formula, space group, system, method, result
MgCdSe2(11-20), No. 160, 4.3 Å film, PBEsol, ⟨dNN⟩ 2.522 angstrom; geometric slab thickness excluding atomic radii 2.604 angstrom; shortest interatomic distance 2.500 angstrom
BeSnAs2(11-20), No. 160, 4.0 Å film, PBE, ⟨dNN⟩ 2.319 angstrom; geometric slab thickness excluding atomic radii 2.505 angstrom; shortest interatomic distance 2.206 angstrom
PdNiSi, P-62m, "(10-10) surface, 10.7 Å film", PBE, ⟨dNN⟩ 2.352 angstrom; geometric slab thickness excluding atomic radii 9.292 angstrom; shortest interatomic distance 2.283 angstrom
YSc4N5(100), No. 12, 18.6 Å film, PBEsol, ⟨dNN⟩ 2.157 angstrom; geometric slab thickness excluding atomic radii 17.13 angstrom; shortest interatomic distance 2.003 angstrom
PaSb2, -, "(100) film, about 9 Å thick, with As for the outermost Sb", PBEsol, ⟨dNN⟩ 2.874 angstrom; thickness between the outermost atoms 6.325 angstrom; dNN between a substituted site and the rest of the film 2.785 angstrom
LiSrSbS3(001), No. 14, 12.1 Å film, PBE, ⟨dNN⟩ 2.535 angstrom; geometric slab thickness excluding atomic radii 10.13 angstrom; shortest interatomic distance 2.392 angstrom
wurtzite CdTe(11-20), No. 186, 14.0 Å film, PBE, ⟨dNN⟩ 2.823 angstrom; geometric slab thickness excluding atomic radii 12.07 angstrom; shortest interatomic distance 2.785 angstrom
BiCrS2Br2, No. 25, "free-standing 2D crystal, 2 layers", rev-vdW-DF2, ⟨dNN⟩ 2.592 angstrom; thickness between the outermost atoms 14.65 angstrom; mean layer spacing 8.354 angstrom
NaZnSb, -, "(100) thin film, about 9 Å thick, with Hg for the outermost Zn", PBE, ⟨dNN⟩ 2.941 angstrom; thickness between the outermost atoms 6.865 angstrom; dNN between a substituted site and the rest of the film 2.776 angstrom
MoAl5, P6322, "(10-10) surface, 8.5 Å film", PBEsol, ⟨dNN⟩ 2.667 angstrom; geometric slab thickness excluding atomic radii 7.108 angstrom; shortest interatomic distance 2.602 angstrom
hexagonal WC(11-20), -, 7.3 Å film, PBE, ⟨dNN⟩ 2.126 angstrom; geometric slab thickness excluding atomic radii 5.624 angstrom; shortest interatomic distance 2.046 angstrom
Fe2CoMn(110), No. 123, 7.8 Å film, PBEsol, ⟨dNN⟩ 2.380 angstrom; geometric slab thickness excluding atomic radii 5.956 angstrom; shortest interatomic distance 2.336 angstrom
LaYS3, P3m1, "(11-20) surface, 9.0 Å film", PBEsol, ⟨dNN⟩ 2.663 angstrom; geometric slab thickness excluding atomic radii 7.457 angstrom; shortest interatomic distance 2.586 angstrom
PbGeSSe, Pmn21, "(100) surface, 6.0 Å film", PBEsol, ⟨dNN⟩ 2.540 angstrom; geometric slab thickness excluding atomic radii 3.993 angstrom; shortest interatomic distance 2.227 angstrom
Li2GeO3(100), No. 36, 4.8 Å film, r2SCAN, ⟨dNN⟩ 1.783 angstrom; geometric slab thickness excluding atomic radii 3.119 angstrom; shortest interatomic distance 1.713 angstrom
ScPt3, -, "(111) film, about 9 Å thick, with Zn for the outermost Sc", PBE, ⟨dNN⟩ 2.774 angstrom; thickness between the outermost atoms 6.891 angstrom; dNN between a substituted site and the rest of the film 2.825 angstrom